Calculations on XeF₂ on freestanding 1L-WSe₂ (molecular adsorption, coverage 0.66 nm⁻²) with r2SCAN+rVV10 yield a shortest nonbonded distance from adsorbate Xe to surface Se of 3.85 Å and a largest change in Xe-F bond length on adsorption of 0.010 Å.